Calculated properties

HSE06 on r²SCAN geometries gives an O atom (bonded to 1 In, 1 Ga and 1 Zn at 1.85 to 2.06 Å) in amorphous InGaZnO4 of low density (5.53 g/cm³) (defect-free, quenched sample 8) (remark: such values missed their lab check; a learned potential made the glass) an electric quadrupole coupling constant C_Q of the O-17 nucleus of 5.26 MHz.